Calculated properties

At the DFT-r2SCAN level, tetragonal ErAu4 (I4/m) shows an elastic constant (C16) of -6.2 GPa.

At the DFT-r2SCAN level, cubic VMoZn4 (F-43m) shows a net moment of 0.00 μB/atom.